[GFN1-xTB (tight binding)] In₂Ga₂AlN₅ [C222₁], [010] axis strained uniaxially by +0.5%: volume = 14.4 Å³/atom